First-principles data

Compound	Space group	System	Method	Remark	Result
cubic calcium fluoride (CaF2)	Fm-3m, no. 225	nitrogen at an interstitial site	DD-RSH-CAM	a lower state may be missing; a further charge may be stable; the carriers may be the host's own; a charge may not be stable; this method missed its lab check	highest stable defect charge state 3 e
wurtzite BeO	P63mc	Ga on Be's site	HSE	this method missed its lab check	highest stable defect charge state 1 e; minimum stable charge q_min -3 e
cubic BAs	F-43m	Ru on B's site	r2SCAN with HSE06 band edges	-	highest stable defect charge state 1 e; minimum stable charge q_min -1 e
3R-molybdenum disulphide	-	magnesium replacing molybdenum	DD-RSH-CAM	-	highest stable defect charge state 0.00 e
zinc-blende aluminum arsenide	-	phosphorus at an interstitial site	DD-RSH-CAM	a lower state may be missing; a charge may not be stable; the guest may have taken a host atom's site; a further charge may be stable; this method missed its lab check	highest stable defect charge state 1 e
h-BN	P63/mmc	P on N's site	HSE	-	highest stable defect charge state 1 e
zinc-blende GaSb	F-43m	Ge on Sb's site	r2SCAN+rVV10 with HSE06 band edges	this method missed its lab check	highest stable defect charge state 0.00 e; minimum stable charge q_min -1 e
monoclinic zirconium dioxide	P2_1/c, no. 14	argon at an interstitial site	HSE	the carriers may be the host's own; a lower state may be missing; this method missed its lab check	highest stable defect charge state 2 e; minimum stable charge q_min -1 e
rutile titanium dioxide	-	platinum replacing titanium	HSE	-	highest stable defect charge state 2 e
orthorhombic disilicon dinitride oxide (Si2ON2)	Cmc2_1, no. 36	arsenic replacing nitrogen	HSE	a further charge may be stable	highest stable defect charge state 2 e
HfZrO4	Cmmm	C on O's site, on the 4g site with 1 Hf + 2 Zr neighbours at a mean 2.10 Å	HSE	a further charge may be stable	highest stable defect charge state 4 e; minimum stable charge q_min -2 e
PbZrO3	Pbam	Al on Pb's site, on the 4h site with 8 O neighbours at a mean 2.73 Å	HSE	a lower state may be missing; a further charge may be stable; not checked against measurements	highest stable defect charge state 1 e
wurtzite zinc oxide	P6_3mc, no. 186	silicon replacing oxygen	DD-RSH-CAM	a further charge may be stable	highest stable defect charge state 4 e; minimum stable charge q_min 0.00 e
2H-aluminum nitride	-	cobalt replacing aluminum	DD-RSH-CAM	this method missed its lab check	highest stable defect charge state 1 e; minimum stable charge q_min -1 e
cubic As1 In4 P3	P-43m, no. 215	titanium at an interstitial site, ordered phase of the alloy	r2SCAN+rVV10 with HSE06 band edges	a lower state may be missing; a charge may not be stable; a further charge may be stable	highest stable defect charge state 4 e
ferroelectric lithium tantalate	-	silicon replacing oxygen	r2SCAN with HSE06 band edges	a further charge may be stable	highest stable defect charge state 6 e; minimum stable charge q_min -2 e
magnesium aluminate spinel	Fd-3m, no. 227	cobalt replacing magnesium	DD-RSH-CAM	a further charge may be stable; the carriers may be the host's own; a charge may not be stable; this method missed its lab check	highest stable defect charge state 3 e
zinc-blende GeSi	F-43m, no. 216	tantalum replacing germanium	HSE	a charge may not be stable	highest stable defect charge state 1 e
tetragonal Ge1 Si3	P-4m2, no. 115	ruthenium at an interstitial site, ordered phase of the alloy	DD-RSH-CAM	a lower state may be missing; a charge may not be stable; this method missed its lab check	highest stable defect charge state 1 e; minimum stable charge q_min 0.00 e
beta-gallium(III) oxide	-	fluorine replacing oxygen, Wyckoff letter i, multiplicity 4, bonded to 3 Ga, mean bond length 1.91 Å	DD-RSH-CAM	this method missed its lab check	highest stable defect charge state 1 e; minimum stable charge q_min 0.00 e
wurtzite cadmium selenide	P6_3mc, no. 186	tungsten at an interstitial site	r2SCAN+rVV10 with HSE06 band edges	a lower state may be missing; a further charge may be stable	highest stable defect charge state 3 e; minimum stable charge q_min 1 e
zinc-blende aluminum phosphide	-	nitrogen at an interstitial site	HSE	a lower state may be missing; a charge may not be stable; this method missed its lab check	highest stable defect charge state 2 e
monoclinic arsenic selenide (As2Se3)	C2/m, no. 12	germanium replacing selenium, Wyckoff letter i, multiplicity 4, bonded to 3 As, mean bond length 2.64 Å	r2SCAN+rVV10 with HSE06 band edges	a further charge may be stable; a lower state may be missing; this method missed its lab check	highest stable defect charge state 0.00 e; minimum stable charge q_min -2 e
diamond (carbon)	-	substitutional cadmium	DD-RSH-CAM	a charge may not be stable	highest stable defect charge state 2 e
rhombohedral BTO	R3m, no. 160	carbon replacing oxygen	r2SCAN with HSE06 band edges	a further charge may be stable	highest stable defect charge state 6 e; minimum stable charge q_min -2 e
cubic scandia	Ia-3, no. 206	phosphorus replacing scandium, substitutional site 8a, coordination number 6 with O ligands, mean bond length at the site 2.12 Å	DD-RSH-CAM	a further charge may be stable	highest stable defect charge state 2 e; minimum stable charge q_min 0.00 e
alpha-tin monoxide	-	bromine replacing oxygen	DD-RSH-CAM	this method missed its lab check	highest stable defect charge state 1 e; minimum stable charge q_min 0.00 e
ferroelectric lithium niobate	-	gallium replacing niobium	r2SCAN with HSE06 band edges	a charge may not be stable; the carriers may be the host's own; a further charge may be stable	highest stable defect charge state 4 e
alpha-silicon nitride	-	bromine replacing nitrogen, Wyckoff 6c, CN = 3 (Si), d_avg = 1.73 Å	HSE	a further charge may be stable	highest stable defect charge state 2 e
ScAl7N8	Cm	Zr on Sc's site, an ordered alloy	r2SCAN with HSE06 band edges	a further charge may be stable; this method missed its lab check	highest stable defect charge state 1 e; minimum stable charge q_min 0.00 e
2H-tungsten diselenide	-	ruthenium replacing tungsten	DD-RSH-CAM	-	highest stable defect charge state 1 e
orthorhombic germanium selenide	-	zinc replacing germanium	DD-RSH-CAM	a charge may not be stable	highest stable defect charge state 0.00 e; minimum stable charge q_min -2 e